[DFT-HSE06] Al2TeO6 (P-31m), +1.5% biaxial strain in the (11-20) plane: effective mass of electrons = 0.33 m_0